Formula, Symmetry, System, Theory, Remark, Result
GaIn4AsSb4, "Imm2, No. 44", -1.2% biaxial strain in the (001) plane, PBEsol, without LO-TO splitting, highest Γ-point phonon frequency 209 cm^-1
fergusonite TaLuO4, "C2/c, No. 15", -, MS0, -, calculated band gap 4.50 eV
yttrium ruthenium silicide Y2RuSi, "Amm2, No. 38", -, PBEsol, -, ρ(300 K) 51.7 μΩ·cm
Ge3Si5, R3m, -0.8% uniaxial strain along [0001], GFN1-xTB (tight binding), -, volume per atom 22.7 Å³/atom
Hg3BeTeS3, "R3m, No. 160", -2.4% uniaxial strain along [1-100], mBEEF, -, calculated band gap 0.77 eV
cesium rubidium mercury oxide CsRbHgO2, "I4mm, No. 107", -, PBEsol, -, calculated band gap 2.18 eV
InGa2AlAs4, I-4, -, HSE06, -, calculated minimum direct band gap 1.440 eV
LaCuO3, R-3c, -1.5% biaxial strain in the (10-10) plane, r2SCAN, -, lowest zone-center optical phonon frequency (negative if imaginary) 72.75 cm^-1